First-principles data

Compound, Case, Theory, Remark, Result
lanthanum-oxygen glass (40 at.% La and 60 at.% O), "nickel at an interstitial site (Ni_{i}), average over sites", HSE06, this method missed its lab check; a learned potential made the glass; often inside a band, vertical level above valence band (charge +2 to +3) -0.10 eV; vertical level below conduction band (charge +2 to +3) 4.87 eV
amorphous ZrO2, "interstitial Cl, mean over sites", HSE06, this method missed its lab check; a learned potential made the glass; only 2 of 6 sites gave a value, vertical level above valence band (charge 0 to +1) 0.00 eV
amorphous Si2N2O, "F on N's site, mean over sites", HSE06, this method missed its lab check in oxides; a learned potential made the glass, vertical level above valence band (charge +1 to 0) 3.83 eV; vertical level below conduction band (charge +1 to 0) 0.87 eV
titanium-oxygen glass (33.3 at.% Ti and 66.7 at.% O), "boron at an interstitial site (B_{i}), average over sites", HSE06, this method missed its lab check; a learned potential made the glass; only 1 of 6 sites gave a value, vertical level above valence band (charge +2 to +3) 2.31 eV; vertical level below conduction band (charge +2 to +3) 1.96 eV
"hafnium-silicon-nitrogen-oxygen glass (18.2 at.% Hf, 18.2 at.% Si, 18.2 at.% N and 45.5 at.% O)", "substitutional ruthenium impurity at the hafnium site (Ru_{Hf}), average over sites", HSE06, this method missed its lab check in oxides; a learned potential made the glass; only 1 of 6 sites gave a value, vertical level above valence band (charge +2 to +1) 1.26 eV; vertical level below conduction band (charge +2 to +1) 3.04 eV
"hafnium-silicon-oxygen glass (16.7 at.% Hf, 16.7 at.% Si and 66.7 at.% O)", "silver at an interstitial site (Ag_{i}), average over sites", HSE06, this method missed its lab check; a learned potential made the glass; only 3 of 6 sites gave a value, vertical level above valence band (charge +2 to +1) 2.01 eV; vertical level below conduction band (charge +2 to +1) 3.98 eV
amorphous In2O3, "interstitial Cl, mean over sites", HSE06, this method missed its lab check; a learned potential made the glass; only 1 of 5 sites gave a value, vertical level above valence band (charge 0 to +1) -0.14 eV; vertical level below conduction band (charge 0 to +1) 2.23 eV
amorphous Si3N4, "Ru on Si's site, mean over sites", HSE06, this method missed its lab check in oxides; a learned potential made the glass; only 3 of 6 sites gave a value, vertical level above valence band (charge +2 to +1) 0.79 eV; vertical level below conduction band (charge +2 to +1) 3.37 eV